| Compound | Space group | System | Method | Result |
|---|---|---|---|---|
| antiperovskite Gd3AlC | - | -3.6% biaxial strain in the (001) plane | SevenNet-0 (machine-learned potential) | energy relative to the unstrained cell 35.01 meV/atom; mean in-plane stress, positive in tension -7.109 GPa |
| KZrF5 | Immm, No. 71 | -1.5% biaxial strain in the (001) plane | SG4 | energy relative to the unstrained cell 3.979 meV/atom; mean in-plane stress, positive in tension -1.650 GPa |
| half-Heusler ZrCoBi | - | -1% uniaxial strain along [110] | r2SCAN meta-GGA | energy relative to the unstrained cell 1.007 meV/atom; uniaxial stress, positive in tension -1.643 GPa |
| InGa2BSb3P | Cm, No. 8 | -1% biaxial strain in the (010) plane | r2SCAN meta-GGA | energy relative to the unstrained cell 2.012 meV/atom; mean in-plane stress, positive in tension -1.270 GPa |
| FrLiHgS2 | I-4m2, No. 119 | +0.75% shear strain between [110] and [001] | DFT (PBEsol) | energy relative to the unstrained cell 0.067 meV/atom; shear stress 0.114 GPa |
| Sr4SbTe2Cl | I4/mmm, No. 139 | +2.4% biaxial strain in the (100) plane | TM | energy relative to the unstrained cell 9.503 meV/atom; mean in-plane stress, positive in tension 1.733 GPa |
| NaLiCdO2 | C2/m | +2.25% biaxial strain in the (001) plane, other dimensions held | MACE-MPA-0 (machine-learned potential) | energy relative to the unstrained cell 6.451 meV/atom; mean in-plane stress, positive in tension 3.160 GPa |
| BaCaNi | P2_1/m, No. 11 | +1% uniaxial strain along [100] | r2SCAN+rVV10 | energy relative to the unstrained cell 0.150 meV/atom; uniaxial stress, positive in tension 0.137 GPa |
| GaAlSeS | P3m1, No. 156 | -3% biaxial strain in the (0001) plane | DFT-LDA | energy relative to the unstrained cell 16.53 meV/atom; mean in-plane stress, positive in tension -4.112 GPa |
| Mg2Cd3S5 | Imm2, No. 44 | -1% biaxial strain in the (100) plane | DFT (PBEsol) | energy relative to the unstrained cell 1.297 meV/atom; mean in-plane stress, positive in tension -0.868 GPa |
| SnSiC | P-3m1 | +3% uniaxial strain along [1-100], other dimensions held | SevenNet-0 (machine-learned potential) | energy relative to the unstrained cell 4.170 meV/atom; uniaxial stress, positive in tension 2.242 GPa |
| monoclinic gallium(III) sulfide | - | +2.4% biaxial strain in the (001) plane, other dimensions held | SCAN+rVV10 | energy relative to the unstrained cell 7.455 meV/atom; mean in-plane stress, positive in tension 1.994 GPa |
| wurtzite cadmium selenide | - | -0.5% biaxial strain in the (11-20) plane | PET-OMat-S (machine-learned potential) | energy relative to the unstrained cell 0.325 meV/atom; mean in-plane stress, positive in tension -0.342 GPa |
| Ga4AlP4As | Imm2, No. 44 | +0.8% biaxial strain in the (010) plane | GFN1-xTB (tight binding) | energy relative to the unstrained cell 1.212 meV/atom; mean in-plane stress, positive in tension 1.071 GPa |
| CsBrF2 | R-3m, No. 166 | -0.75% biaxial strain in the (0001) plane | MACE-MPA-0 (machine-learned potential) | energy relative to the unstrained cell 0.128 meV/atom; mean in-plane stress, positive in tension -0.111 GPa |
| MgSc2GeO6 | P-3m1, No. 164 | +0.8% biaxial strain in the (0001) plane | DFT-LDA | energy relative to the unstrained cell 0.891 meV/atom; mean in-plane stress, positive in tension 1.603 GPa |
| MgZn5S3Se3 | P3m1, No. 156 | +2.4% biaxial strain in the (0001) plane, other dimensions held | OFR2 | energy relative to the unstrained cell 12.07 meV/atom; mean in-plane stress, positive in tension 3.759 GPa |
| rutile tin dioxide | - | +1.2% biaxial strain in the (110) plane | rigid-ion Morse (force field) | energy relative to the unstrained cell 5.357 meV/atom; mean in-plane stress, positive in tension 5.817 GPa |
| In5Ga2P5As2 | R3m, No. 160 | -1.5% biaxial strain in the (0001) plane | r2SCAN+D3(BJ)-ATM | energy relative to the unstrained cell 5.295 meV/atom; mean in-plane stress, positive in tension -2.343 GPa |
| K2NiF4-type dicalcium silicate | - | +3% shear strain between [001] and [100] | DFT (PBEsol) | energy relative to the unstrained cell 3.122 meV/atom; shear stress 3.167 GPa |
| CaZrN2 | R-3m, No. 166 | -0.5% biaxial strain in the (0001) plane | DFT (PBEsol) | energy relative to the unstrained cell 0.911 meV/atom; mean in-plane stress, positive in tension -2.198 GPa |
| Sb2Se2Te | R3m, No. 160 | -1.2% uniaxial strain along [1-100] | rVV10 | energy relative to the unstrained cell 0.802 meV/atom; uniaxial stress, positive in tension -0.710 GPa |
| Ga2AlN3 | I-4m2 | -1.6% uniaxial strain along [110] | LAK | energy relative to the unstrained cell 2.061 meV/atom; uniaxial stress, positive in tension -3.037 GPa |
| Sn6Si3Ge | R3m, No. 160 | +1% uniaxial strain along [11-20] | HSE06 hybrid DFT | energy relative to the unstrained cell 1.032 meV/atom; uniaxial stress, positive in tension 1.113 GPa |
| LaAuS2 | P21/m | +3.6% uniaxial strain along [100], other dimensions held | DFT (PBEsol) | energy relative to the unstrained cell 7.208 meV/atom; uniaxial stress, positive in tension 2.076 GPa |
| chalcopyrite ZnSnP2 | I-42d | +3% uniaxial strain along [110], other dimensions held | r2SCAN meta-GGA | energy relative to the unstrained cell 8.418 meV/atom; uniaxial stress, positive in tension 3.863 GPa |
| Zn2CdHgS3Se | Pm | -2.4% biaxial strain in the (001) plane | r2SCAN meta-GGA | energy relative to the unstrained cell 8.276 meV/atom; mean in-plane stress, positive in tension -2.396 GPa |
| CuGePS | R3m | +1.12% shear strain between [1-100] and [11-20] | PET-OMAD-S (machine-learned potential) | energy relative to the unstrained cell 0.217 meV/atom; shear stress 0.379 GPa |
| indium niobate | Pnc2, No. 30 | +2.4% biaxial strain in the (001) plane, other dimensions held | PET-OMat-S (machine-learned potential) | energy relative to the unstrained cell 15.70 meV/atom; mean in-plane stress, positive in tension 7.797 GPa |
| laitakarite (Bi4Se3) | R-3m, No. 166 | +3% biaxial strain in the (0001) plane | DFT-LDA | energy relative to the unstrained cell 12.68 meV/atom; mean in-plane stress, positive in tension 2.305 GPa |
| zinc-blende SiGe | F-43m | +2.4% biaxial strain in the (110) plane, other dimensions held | MS2 | energy relative to the unstrained cell 16.51 meV/atom; mean in-plane stress, positive in tension 4.849 GPa |
| Ruddlesden-Popper barium orthostannate | - | +4.5% uniaxial strain along [100], other dimensions held | rigid-ion Morse (force field) | energy relative to the unstrained cell 16.78 meV/atom; uniaxial stress, positive in tension 6.786 GPa |